Calculated properties

Within transition-state theory on r2SCAN+rVV10 (no better than guessing on published processes), the initial uptake of RuO4 after the inhibitor pivalic acid (100 Pa; a full layer wherever it stays) on clean (100) face of TiN versus amorphous Si3N4 carrying 4.3 NH2 and 4.3 NH groups per square nanometer (precursor at 10 Pa) (remark: this method missed its lab check on sticking probabilities; first steps on ideal surfaces, not a film's selectivity; one patch of a glass that a learned potential made; the limits are for a further step that takes 1 s or no time; the slab has a lower form; this approach missed its lab check on selectivity; uptake on Si3N4 is rough; uptake on TiN(100) is rough) is found to have a log₁₀ of uptake rate on TiN(100) over Si3N4 (lower limit, 150 °C) of 7.5 and an upper bound on log10(r_TiN(100)/r_Si3N4) at 150 °C of 14.2.